crystal & symmetry & functional & remark & enthalpy of formation [eV/atom] \\
\hline
La₂Rh₄FeNiB₂ & I4/mmm & DFT (r2SCAN) & - & -0.52 \\
Zn₂Sn₂AsBiSb₂ & C2 & r2SCAN+SOC & doubtful: it includes the strain energy of another functional's geometry & -0.09 \\
AgSbSe3 & Cmcm & DFT (r2SCAN) & - & -0.07 \\
CaSe₂ & C2/m & DFT (PBEsol) & - & -1.20 \\
NiAg₂Cu₃ & P2/m & optB86b-vdW & - & 0.12 \\
KTlO₂ & R3m & SOGGA & - & -1.07 \\
Cs₂Li₄AsSb & Pmm2 & r2SCAN+D4 & - & -0.70 \\
BaSrZn₂SiGa & P3m1 & DFT (PBEsol) & - & -0.37 \\
LaBiGa₂O₆ & Imm2 & DFT (PBEsol) & - & -2.16 \\
V₄MoC₄ & I4/m & PET-MAD-S 1.6 (machine-learned potential) & - & -0.55 \\
AgCd₂InSe₂S₂ & Fmm2 & PET-OMat-S+D3(BJ) (machine-learned potential) & - & -0.52 \\
Rb₃TeH & Pm3̄m & DFT (r2SCAN) & - & -0.85 \\
Ti₃N & R3̄c & vdW-DF2 & - & -0.91 \\
BaMgAu₂In₂ & P3̄m1 & DFT-LDA & - & -0.56 \\
AgPbP & R3m & PET-OMat-S+D3(BJ) (machine-learned potential) & - & 0.36 \\
TiTaMo2 & Fm-3m & DFT (PBEsol) & - & -0.12 \\